Calculated properties

HISS gives the (110) surface of Pt3Ni7 [Pmm2] (6.3 Å film) a theoretical bandgap of 0.00 eV.
SCAN+rVV10 gives neutral As on the Nb site (As_Nb) (site 5 of 5) in triclinic TaNb5As2P4 [P1] (48-site supercell, all Δμ = 0 relative to the elemental phases) (remark: doubtful: it includes the strain energy of another functional's geometry) a defect formation energy of 4.25 eV.
HISS predicts that the (11-20) surface of BeCdSSe [P3m1] (13.3 Å film) has a theoretical minimum vertical band gap of 2.862 eV.
DFT-HSE06 predicts that the (010) surface of Mn6Co5Ga [Cmmm] (12.0 Å film) has an electronic DOS in a window of about ±0.2 eV centered on the Fermi energy of 0.264 states/eV per atom, a spin polarization near the Fermi level of -7.20 % and a largest local spin magnetic moment μ_spin of 4.088 μB.
DFT-PBEsol gives rhombohedral Co2AgCu [R-3m] an electronic DOS in a window of about ±0.2 eV centered on the Fermi energy of 1.060 states/eV per atom, a Fermi velocity averaged over the Fermi surface of 3.136 10⁵ m/s, a spin polarization near the Fermi level of -70.62 %, a shear modulus (VRH average) of 68.40 GPa, a VRH-averaged elastic modulus E of 181.5 GPa and a second-order elastic constant C11 of 310.6 GPa.
DFT-r2SCAN gives the orthorhombic NiTi(010) surface [Pnma] (slab thickness = 6.1 Å) a ⟨dNN⟩ of 2.426 Å, a film thickness t from the outermost nuclear positions of 3.930 Å and a shortest interatomic distance d_min of 2.385 Å.
DFT-PBEsol predicts that substitutional Br on the Se site (Br_Se) (next to 6 Pb) in rhombohedral PbSnSe2 [R-3m] (1 out of 16) has a ΔE_sub of 0.01 eV.
HISS predicts that a neutral H interstitial in Ti4NbMo3C4 [R3m] (24-atom cell) has an electronic DOS in a window of about ±0.4 eV centered on the Fermi energy of 0.510 states/eV per atom.
DFT-HSE06 gives the cubic YbHg(110) surface [Pm-3m] (slab thickness = 15.6 Å) a theoretical bandgap of 0.00 eV.
DD-r²SCANH gives a neutral Rb vacancy (site 3 of 3) in Rb3KAu2Sb2 [Pm] (32-atom cell) (remark: doubtful: the k-mesh, or the interpolation on it, may be too coarse) a theoretical width of the largest electronic gap close to EF of 1.355 eV.
DFT-PBEsol gives the (100) surface of YAuCuSi2 [I-4m2] (10.1 Å film) a theoretical bandgap of 0.00 eV.
DFT-r2SCAN gives hexagonal Hf3Co2Zn3 [P-62m] a unit-cell edge length a of 6.751 Å, a unit cell dimension c of 3.246 Å, a ρ of 11.01 g/cc, a ⟨dNN⟩ of 2.616 Å and a shortest interatomic distance d_min of 2.589 Å.
DFT-HSE06 gives the neutral Cu vacancy (V_Cu) in a sheet of CuF3 (supercell size: 32 atoms) an E_vac − E_CBM of 9.02 eV.
DFT-r2SCAN gives a neutral Ir vacancy in IrIn5 [I4/mcm] (24-atom cell, Ir-rich) (remark: doubtful) a defect formation energy of 1.46 eV.
r²SCAN+D3(BJ) predicts that the cubic LaAuSn(110) surface [F-43m] (slab thickness = 9.7 Å) has an ionisation energy of 3.39 eV.
PET-OMAD-S (machine-learned potential) gives NbW2Mo4 [I4mm] (remark: without LO-TO splitting) an ω_max(Γ) of 256 1/cm.
DFT-PBEsol gives orthorhombic Zr5Zn2Sn [Fmmm] an electronic DOS in a window of about ±0.4 eV centered on the Fermi energy of 1.338 states/eV per atom.
DFT (LDA) gives the monoclinic K2SbBr5(100) surface [C2] (slab thickness = 11.8 Å) an ionisation energy of 6.30 eV.
DFT-HSE06 predicts that the neutral O vacancy (V_O) in cubic Hf4O [Pm-3m] (supercell size: 40 atoms) has an electronic DOS in a window of about ±0.4 eV centered on the Fermi energy of 0.557 states/eV per atom.
DFT-r2SCAN gives Ir substituting for Pt in Mg6Rh2Pt [P-3m1] (1 in 4) a unit-cell edge length a of 4.508 Å, a unit cell dimension c of 8.500 Å, a mean dopant-site bond length (CN = 8) of 2.655 Å and a relative change in mean atomic volume of -0.227 %.
DFT-r2SCAN predicts that the orthorhombic ordered Sc0.75Al0.25N(010) surface [Pmmn] (slab thickness = 11.1 Å) has an E_vac − E_CBM of 3.05 eV.
BLYP predicts that NaCrF6 [Fm-3m] (remark: doubtful: the average over energy may be far from the value at the Fermi level itself, and can even change the other way) has an electronic DOS in a window of about ±0.4 eV centered on the Fermi energy of 0.522 states/eV per atom.
BLYP gives substitutional Sb on the In site (Sb_In) in TlSe-type In0.5Ga0.5Te [I4/mcm] (1 out of 8) (remark: doubtful: it includes the strain energy of another functional's geometry) a ΔE_sub of 1.89 eV.
HISS gives MgAg2SnTe4 [I-4] a theoretical width of the largest electronic gap close to EF of 1.526 eV and a theoretical energy gap between occupied and unoccupied states of 1.526 eV.
DFT-HSE06 predicts that Ru substituting for Co (next to 4 Co and 8 Fe) in Fe4Co3Pd [I4/mmm] (1 in 12) (remark: doubtful: it includes the strain energy of another functional's geometry) has a ΔE_sub of -0.43 eV.
DFT-r2SCAN predicts that substitutional Cl on the S site (Cl_S) in rhombohedral Sc2BiS [R-3m] (1 out of 7) has a unit-cell edge length a of 3.930 Å, a unit cell dimension c of 19.89 Å, a mean dopant-site bond length (CN = 6) of 2.888 Å and a relative change in mean atomic volume of 1.007 %.
r²SCAN+SOC predicts that tetragonal ScHf2Zn3 [P4/mmm] has an electronic DOS in a window of about ±0.4 eV centered on the Fermi energy of 0.609 states/eV per atom.
optB86b-vdW predicts that hexagonal Re3CdGe2 [P6/mmm] has an electronic DOS in a window of about ±0.4 eV centered on the Fermi energy of 0.649 states/eV per atom.
DFT (LDA) gives substitutional Se on the Zn site (Se_Zn) in perovskite ZnGeO3 [Pnma] (1 out of 8) a theoretical width of the largest electronic gap close to EF of 1.597 eV and a theoretical energy gap between occupied and unoccupied states of 0.023 eV.
DFT-HSE06 predicts that tetragonal Sr4Pd4Au4As4BiSb3 [I4mm] has a formation enthalpy of -0.70 eV/atom.
DFT-HSE06 gives a neutral Ag vacancy in NaAg2PS4 [I-42m] (32-atom cell, from the pure elements) (remark: doubtful: it includes the strain energy of another functional's geometry) a defect formation energy of 1.30 eV.
WC predicts that the orthorhombic YCoAl2(001) surface [Cmcm] (slab thickness = 14.0 Å) has a WF of 3.80 eV.